Simulation summary

HISS gives C_Si near the SiO2/4H-SiC heterointerface, model 3 with both polar faces (4.1 Å into amorphous SiO2 from interface 1 (Si face, (0001), of 4H-SiC), site bonded to 4 O) (remark: one site in one model; one charge is only metastable; includes a wider rearrangement of the stack; the same calculation in HSE06 missed its lab check) an E(+1/0) − E_V in terms of the 4H-SiC valence band edge of -0.93 eV.